First-principles data

We ran r²SCAN on HSE06 geometries on a pair made of Ga at a substitutional site and interstitial Cr in diamond cubic Si (charge +1, spin 2, about Cs symmetry, nucleus: Si with 4 Si at 2.33 to 2.41 Å and 1 Cr at 2.54 Å, 2.54 Å from the atom with the most spin) (remark: the isotropic part lacks core polarization) and found that its isotropic HFCC of ²⁹Si is 8.22 MHz and its anisotropic HF interaction constant b for ²⁹Si (defined by A∥ = a + 2b) is -0.75 MHz.
When oxygen interstitial close to the amorphous Al2O3/amorphous In3GaZn2O8 interface (3.6 Å into the amorphous Al2O3 from interface 1, bonded to 1 Al + 1 In + 1 O at charge +1, bonded to 3 Al at charge -2) is calculated with HSE06 (remark: one site in one model; not converged with the cell's size; its depth differs with its charge; this method missed its lab check), the effective correlation energy U (negative for negative-U behavior), charge state 0 is 1.09 eV.
We ran r²SCAN+rVV10 on one Pb atom on an unsupported 1H-MoS2 monolayer in which a single Mo is replaced with Nb (remark: this method missed its lab check) and found that its adsorption energy at the most stable site, relative to the isolated atom (positive = bound) is 2.61 eV, its energy at the top of the pass-through barrier, relative to the atom far from the sheet is 5.26 eV, its adsorption energy at the most stable site relative to bulk Pb, negative if more stable than the bulk is 0.50 eV, its formation energy of the pass-through transition state, referenced to bulk Pb is 8.36 eV, its most favourable site energy, adatom on the perfect sheet taken as zero is -1.49 eV and its transition-state energy for passing through the sheet, relative to an adatom on the pristine sheet is 6.38 eV.
We ran r²SCAN+rVV10 on the band of the rock of CH3 bonded to C (mixed with the twist of CH2 bonded to C and Zn; 2 modes per cell) at the reacting site after the step Hf-O-H* + ZnEt2 → Hf-O-ZnEt* + C2H6 (earlier: HfCl4 binds at O-H and loses Cl as HCl, then H2O replaces the grafted group's Cl with OH, releasing HCl (three times)) on α-cristobalite SiO2(101) surface with 4.9 single silanol groups per nm² (supercell cross-section 1.6 nm²) (remark: not checked against measurements; the product may have lower forms) and found that its infrared intensity per cell for polarization perpendicular to the surface is 2.0 km/mol.
We ran LDA on r²SCAN+rVV10 geometries on an MFM capacitor at V = 0 (film: Pca21 Hf0.5Zr0.5O2 (001), both electrodes: TiN (111) with Ti termination) (8 cation planes thick, ordered alloy, rock-salt TiN strained to the film, abrupt single-domain model, polarization relative to cubic fluorite, Mo in place of the metal of the electrode's first plane at the top interface, polarized toward the top interface) (remark: not checked against measurements; the reference film became distorted at an interface) and found that its shift of the top interface's electron barrier from the unmodified interface's is 1.35 eV.
When S at the As position in ordered AlSb0.75As0.25 (P-43m) (alloy with an ordered atomic arrangement) is calculated with r²SCAN+rVV10 with HSE06 band edges (remark: this method missed its lab check), the highest stable charge state is 1 e and the lowest stable defect charge state is 0.00 e.
When an O atom (bonded to 2 In and 1 Ga; 3.54 Å from the defect) at an O vacancy (charge 0; the missing O was bonded to 2 In, 1 Ga and 1 Zn; nearest metals Ga at 2.2 Å, Zn at 2.2 Å, In at 2.3 Å, In at 2.6 Å and In at 3.0 Å) in amorphous InGaZnO_x (In/Ga/Zn molar ratio 2/1/1) is calculated with r2SCAN (remark: such values missed their lab check; a learned potential made the glass; includes a lasting rearrangement of the glass), the ¹⁷O quadrupolar coupling constant C_Q is 3.32 MHz and the quadrupolar asymmetry parameter η_Q is 0.23.
When a pair made of Ag at the Zn position and interstitial Li in zincite (ZnO) (q = 0, point group Cs) is calculated with PBEsol at r²SCAN's lattice, the average Li–O bond length over 2 bonds to the defect Li is 1.820 Å.
We ran r²SCAN+rVV10//rev-vdW-DF2 on MoF3(ads) → MoF2(ads) + F(ads) on tetragonal MoSi2(110) (Mo/Si termination) (remark: this method puts whole depositions too far uphill) and found that its reaction energy for separately adsorbed reactants and products is 0.26 eV.
When the gas-phase protolysis SiH2IOCH3 + CH3OH → SiH2(OCH3)2 + HI is calculated with transition-state theory with Eckart tunneling on CCSD(T)//ωB97X-D3(BJ) (remark: the same calculation in ωB97M-V missed its lab check on rates; its basis overbinds saddles with such heavy atoms, so the barrier is probably too low), the log₁₀[k_∞(100 °C)/(cm³ molec⁻¹ s⁻¹)] is -20.9, the log₁₀[k_∞(200 °C)/(cm³ molec⁻¹ s⁻¹)] is -19.6, the log₁₀[k_∞(300 °C)/(cm³ molec⁻¹ s⁻¹)] is -18.8 and the log₁₀[k_∞(400 °C)/(cm³ molec⁻¹ s⁻¹)] is -18.2.
We ran rev-vdW-DF2 on gaseous Cu(tmeda)(C6F12O3) (C6F12O3 has SMILES [O-]C(OC([O-])(C(F)(F)F)C(F)(F)F)(C(F)(F)F)C(F)(F)F) (from the crystal, s.g. P1, 2 f.u./primitive cell) and found that its electric dipole moment is 14.26 D, its mean Cu–O bond distance is 1.898 Å and its mean Cu–N bond distance is 2.058 Å.
We ran PBEsol on r²SCAN geometries on Mg diffusion via vacancies in VN (P-6m2) (occupying the V lattice site, associated with a missing V atom) (remark: the same calculation in r2SCAN missed its lab check; a structure wasn't relaxed in its final electronic state) and found that its extrinsic diffusion activation energy (fixed vacancy concentration) is 2.11 eV.